First-principles data

compound & space group & system & method & result & experimental value \\
\hline
Li$_2$MnVO$_4$ (lithium manganese vanadium oxide) & No. 10 & - & r²SCAN+U & crystal density 4.10 g cm⁻³; E$_{hull}$ (compound itself excluded from the hull) 74 meV atom⁻¹ & - \\
Rb$_3$AuS$_2$ (rubidium gold sulfide) & No. 167 & - & r²SCAN+rVV10 & crystal density 4.13 g cm⁻³; E$_{hull}$ (compound itself excluded from the hull) -55 meV atom⁻¹; cohesive energy 3.17 eV/atom & - \\
HSI & No. 4 & - & r²SCAN+D4 & crystal density 3.58 g cm⁻³; E$_{hull}$ (compound itself excluded from the hull) 94 meV atom⁻¹ & - \\
Gd2MgTiO6 & P21/c & - & DFT (r2SCAN) & crystal density 6.95 g cm⁻³; E$_{hull}$ (compound itself excluded from the hull) -8 meV atom⁻¹; cohesive energy 6.68 eV/atom & - \\
Cs2Ni(PO4)(OH) & P21 & - & DFT (r2SCAN) & crystal density 4.13 g cm⁻³; E$_{hull}$ (compound itself excluded from the hull) 60 meV atom⁻¹; cohesive energy 4.51 eV/atom & - \\
LiAgFeF$_6$ (lithium silver iron fluoride) & No. 7 & - & DFT (r2SCAN) & crystal density 4.31 g cm⁻³; E$_{hull}$ (compound itself excluded from the hull) 24 meV atom⁻¹; cohesive energy 3.89 eV/atom & - \\
LiC$_2$N$_3$ & No. 36 & - & DFT (r2SCAN) & crystal density 3.28 g cm⁻³; E$_{hull}$ (compound itself excluded from the hull) 460 meV atom⁻¹; cohesive energy 5.06 eV/atom & - \\
beryllium oxide & No. 194 & - & DFT-PBE & crystal density 2.17 g cm⁻³; cohesive energy 6.06 eV/atom & BeO (P63mc): cohesive energy 269 kcal/mol, or 5.83 eV per atom (298 K); BeO (wurtzite, P63mc): density 3.03 g/cm³ \\
RbBi$_2$F$_7$ (rubidium bismuth fluoride) & No. 1 & - & r²SCAN+rVV10 & crystal density 6.21 g cm⁻³; cohesive energy 3.94 eV/atom & - \\
OsOF$_2$ & No. 36 & - & r²SCAN+rVV10 & crystal density 8.50 g cm⁻³; E$_{hull}$ (compound itself excluded from the hull) 89 meV atom⁻¹; cohesive energy 4.83 eV/atom & - \\
K4MnO3I2 & P21/m & - & DFT (r2SCAN) & crystal density 2.78 g cm⁻³; E$_{hull}$ (compound itself excluded from the hull) 21 meV atom⁻¹; cohesive energy 3.60 eV/atom & - \\
CsPt$_2$AuSe$_4$ (cesium platinum gold selenide) & No. 65 & - & r²SCAN+rVV10 & crystal density 6.96 g cm⁻³; E$_{hull}$ (compound itself excluded from the hull) 145 meV atom⁻¹; cohesive energy 3.92 eV/atom & - \\
AgPbF$_6$ (silver lead fluoride) & No. 2 & - & DFT (r2SCAN) & crystal density 5.81 g cm⁻³; E$_{hull}$ (compound itself excluded from the hull) 2 meV atom⁻¹; cohesive energy 3.15 eV/atom & - \\
Cs$_2$Se$_5$ (cesium selenide) & No. 19 & ISPIN = 1 & r²SCAN+rVV10 & crystal density 4.24 g cm⁻³; cohesive energy 2.87 eV/atom & - \\
intermetallic Th$_3$NbAlSn$_4$ & No. 63 & - & DFT (r2SCAN) & crystal density 9.10 g cm⁻³; cohesive energy 5.03 eV/atom; DOS at the Fermi level 0.513 per eV per atom & - \\
Nb$_2$OsB$_2$ (niobium osmium boride) & No. 127 & - & DFT (r2SCAN) & crystal density 11.04 g cm⁻³; E$_{hull}$ (compound itself excluded from the hull) 38 meV atom⁻¹; cohesive energy 7.33 eV/atom; DOS at the Fermi level 0.44 per eV per atom & - \\
Cu$_3$InSnSe$_5$ (copper indium tin selenide) & No. 8 & - & r²SCAN+rVV10 & crystal density 5.78 g cm⁻³; E$_{hull}$ (compound itself excluded from the hull) 32 meV atom⁻¹; cohesive energy 3.59 eV/atom; DOS at the Fermi level 0.10 per eV per atom & - \\
CsLa$_2$CuSe$_6$ (cesium lanthanum copper selenide) & No. 12 & - & DFT (r2SCAN) & crystal density 5.17 g cm⁻³; E$_{hull}$ (compound itself excluded from the hull) -1 meV atom⁻¹; cohesive energy 4.27 eV/atom & - \\
Cr$_3$MoS$_6$ (chromium molybdenum sulfide) & No. 148 & - & DFT (r2SCAN) & crystal density 4.16 g cm⁻³; E$_{hull}$ (compound itself excluded from the hull) 49 meV atom⁻¹; cohesive energy 4.34 eV/atom & - \\
TlHgInTe4 & I-4 & - & r²SCAN+rVV10 & crystal density 6.90 g cm⁻³; E$_{hull}$ (compound itself excluded from the hull) 61 meV atom⁻¹; cohesive energy 2.51 eV/atom & - \\
Ag$_5$Fe$_3$In$_2$S$_{10}$ (silver iron indium sulfide) & No. 6 & - & r²SCAN+rVV10 & crystal density 4.77 g cm⁻³; E$_{hull}$ (compound itself excluded from the hull) 29 meV atom⁻¹; cohesive energy 3.78 eV/atom & - \\
Tm$_3$Pt$_4$Ge$_4$ (thulium platinum germanide) & No. 71 & - & DFT-PBE & crystal density 12.86 g cm⁻³; E$_{hull}$ (compound itself excluded from the hull) 47 meV atom⁻¹; DOS at the Fermi level 0.38 per eV per atom & - \\
intermetallic CoGa$_3$ & No. 136 & - & DFT (r2SCAN) & crystal density 7.28 g cm⁻³; E$_{hull}$ (compound itself excluded from the hull) -31 meV atom⁻¹; cohesive energy 3.50 eV/atom; DOS at the Fermi level 0.20 per eV per atom & - \\
MnTiO4 & I41md & - & r²SCAN+U & crystal density 4.67 g cm⁻³; E$_{hull}$ (compound itself excluded from the hull) 22 meV atom⁻¹ & - \\
sulfur & No. 148 & - & r²SCAN+rVV10 & crystal density 2.30 g cm⁻³; E$_{hull}$ (compound itself excluded from the hull) 40 meV atom⁻¹; cohesive energy 3.04 eV/atom & density 2.14 g/cm³ (epsilon rhombohedral (S6 rings)); S (Fddd): cohesive energy 277 kJ/mol, or 2.87 eV per atom \\
ScVNiB$_6$ (scandium vanadium nickel boride) & No. 51 & - & DFT (r2SCAN) & crystal density 4.83 g cm⁻³; E$_{hull}$ (compound itself excluded from the hull) 5 meV atom⁻¹; cohesive energy 6.27 eV/atom; DOS at the Fermi level 0.19 per eV per atom & - \\
Sr$_4$ZnTiOs$_2$O$_{12}$ & No. 2 & - & r²SCAN+U & crystal density 7.02 g cm⁻³; E$_{hull}$ (compound itself excluded from the hull) -10 meV atom⁻¹ & - \\
intermetallic Mn$_2$Cu$_4$GaAl & No. 123 & - & DFT (r2SCAN) & crystal density 7.40 g cm⁻³; E$_{hull}$ (compound itself excluded from the hull) 22 meV atom⁻¹; cohesive energy 3.74 eV/atom; DOS at the Fermi level 0.31 per eV per atom & - \\
intermetallic Ba$_4$PbBi$_2$ & No. 122 & - & DFT (r2SCAN) & crystal density 6.33 g cm⁻³; E$_{hull}$ (compound itself excluded from the hull) 82 meV atom⁻¹; cohesive energy 3.20 eV/atom; DOS at the Fermi level 0.23 per eV per atom & - \\
Cs$_2$LiRhCl$_6$ (cesium lithium rhodium chloride) & No. 164 & - & r²SCAN+rVV10 & crystal density 3.75 g cm⁻³; E$_{hull}$ (compound itself excluded from the hull) -32 meV atom⁻¹; cohesive energy 3.51 eV/atom & - \\
AgScSe$_2$ (silver scandium selenide) & No. 160 & - & r²SCAN+rVV10 & crystal density 5.51 g cm⁻³; E$_{hull}$ (compound itself excluded from the hull) 25 meV atom⁻¹; cohesive energy 4.46 eV/atom & AgScSe2 (orthorhombic, AgErSe2 type, P212121): density 5.33 g/cm³ (X-ray density) \\
ScVB4 & P6/mmm & - & DFT (r2SCAN) & crystal density 4.39 g cm⁻³; E$_{hull}$ (compound itself excluded from the hull) -45 meV atom⁻¹; cohesive energy 6.46 eV/atom; DOS at the Fermi level 0.21 per eV per atom & - \\